Computed values

crystal; system; theory; remark; result
Hf-O bond breaking by H3PO4(aq) in HfO2 modeled as a Hf(OH)3-OHf(OH)3 cluster; 1 further explicit water, etchant at 1 mol/L, a path on which the metal first binds the new group; LC-ωPBE-D3(BJ)/SMD//B3LYP-D4; "this method missed its lab check; includes the metal's uptake of water; the metal may hold too few waters; forms with a further bridge, which can be much lower, were left out"; "Gibbs free energy of the reactant complex relative to the separated reactants at 25 °C -52.1 kJ/mol; Gibbs free energy of the first intermediate (bond intact, new non-water ligand on the metal) relative to the separated reactants at 25 °C -105.2 kJ/mol; G_rel of the 2nd TS (H transfer, 25 °C, reference: reactants at infinite separation) -88.8 kJ/mol; Gibbs free energy of the second intermediate (bond intact, new non-water ligand on the metal) relative to the separated reactants at 25 °C -105.3 kJ/mol; Gibbs energy ΔG of transition state 3 (hafnium–oxygen bond formation) at 25 °C with respect to the reactants at infinite separation -88.9 kJ/mol; free energy of intermediate 3 with respect to the isolated reactants at 25 °C (bond not yet cleaved, metal bearing a new group other than water) -114.5 kJ/mol"
aqueous cleavage of the Si-O bond of Si(CH3)2-O in the ring Si(CH3)2O(SiH2O)3 (a cluster model of a low-k organosilicate) by HF2⁻; 3 further explicit waters, etchant at 1 mol/L, associative path; ωB97M-V/SMD//B3LYP-D4; this method missed its lab check; "Gibbs free energy of the reactant complex relative to the separated reactants at 25 °C 32.5 kJ/mol; first transition-state free energy referenced to the reactants at infinite separation (silicon–fluorine bond formation, 25 °C) 71.2 kJ/mol; ΔG of the adduct intermediate with respect to the separate reactants at 25 °C 67.3 kJ/mol; Gibbs free energy change from the separated reactants to the product complex at 25 °C 22.5 kJ/mol"
Si–C scission (cluster: Si(OSiH3)(OH)2-CH3, model for: low-k OSG, etchant: aq. NH2O⁻); 3 further explicit waters, etchant at 1 mol/L, associative path; r²SCAN-D4/SMD//B3LYP-D4; this method missed its lab check; "Gibbs free energy of the reactant complex relative to the separated reactants at 25 °C -25.2 kJ/mol; first transition-state free energy referenced to the reactants at infinite separation (silicon–oxygen bond formation, 25 °C) 22.9 kJ/mol; ΔG of the adduct intermediate with respect to the separate reactants at 25 °C 12.3 kJ/mol; Gibbs energy of the Si–C cleavage/H-transfer transition state (TS2) at 25 °C measured from the reactants at infinite separation 123.6 kJ/mol; Gibbs free energy change from the separated reactants to the product complex at 25 °C -99.3 kJ/mol"
the aqueous cleavage of the Si-Cl bond of Si(SiH3)3-Cl (a cluster model of silicon after a halogen's etch) by HF; 6 further explicit waters, etchant at 1 mol/L, associative path; LC-ωPBE-D3(BJ)/SMD//B3LYP-D4; this method missed its lab check; "Gibbs free energy of the reactant complex relative to the separated reactants at 25 °C 36.5 kJ/mol; ΔG of the adduct intermediate with respect to the separate reactants at 25 °C 11.9 kJ/mol; Gibbs free energy change from the separated reactants to the product complex at 25 °C -6.6 kJ/mol"
aqueous-phase hydrolysis of the Ge-O linkage by water in the Ge(OH)3-OGe(OH)3 cluster representing GeO2; 6 further explicit waters, in pure water, associative path; PBE0-D3(BJ)/SMD//B3LYP-D4; this method missed its lab check; "Gibbs free energy of the reactant complex relative to the separated reactants at 25 °C -7.2 kJ/mol; first transition-state free energy referenced to the reactants at infinite separation (germanium–oxygen bond formation, 25 °C) 15.6 kJ/mol; Gibbs free energy of the first intermediate (adduct) relative to the separated reactants at 25 °C 13.3 kJ/mol; ΔG(IM2) relative to isolated reactants (adduct, T = 25 °C) 32.6 kJ/mol; Gibbs energy of the third reaction intermediate (adduct) minus the summed Gibbs energies of the individual reactants at 25 °C 25.0 kJ/mol; Gibbs free energy of the fourth transition state (Ge-O bond cleavage) relative to the separated reactants at 25 °C 26.9 kJ/mol"
oxidation of the Al–As bond in the AlAs cluster model AlCl2(H2O)-AsH2 by Br2 in aqueous solution; 3 further explicit waters, etchant at 1 mol/L, multistep oxidation; PBE0-D3(BJ)/SMD//B3LYP-D4; "this method missed its lab check; includes the metal's uptake of water; the metal may hold too few waters"; "Gibbs free energy of the reactant complex relative to the separated reactants at 25 °C -13.6 kJ/mol; Gibbs energy of the intermediate relative to the separated reactants (with the bond whole and no new group other than water on the metal after the oxidant has split, 25 °C) -245.0 kJ/mol; ΔG‡(TS2) with respect to the separated reactants for Al–As bond scission at 25 °C -240.3 kJ/mol; Gibbs free energy change from the separated reactants to the product complex at 25 °C -280.0 kJ/mol"
silicon nitride wet-etch step in which water, aided by NH3, cleaves the Si-N bond of the model cluster Si(NH2)(OH)2-N(SiH3)2 in aqueous solution; 3 further explicit waters, etchant at 1 mol/L, associative path; ωB97M-V/C-PCM//B3LYP-D4; this method missed its lab check; "Gibbs free energy of the reactant complex relative to the separated reactants at 25 °C 25.4 kJ/mol; relative Gibbs energy of TS1 (Si-O bond forming and H transfer, 25 °C, separated reactants taken as zero) 61.5 kJ/mol; Gibbs free energy of the first intermediate (adduct) relative to the separated reactants at 25 °C 60.6 kJ/mol; G_rel of the 2nd TS (H transfer, 25 °C, reference: reactants at infinite separation) 73.9 kJ/mol; ΔG(IM2) relative to isolated reactants (adduct, T = 25 °C) 14.8 kJ/mol; Gibbs energy of the third reaction intermediate (adduct) minus the summed Gibbs energies of the individual reactants at 25 °C 64.4 kJ/mol"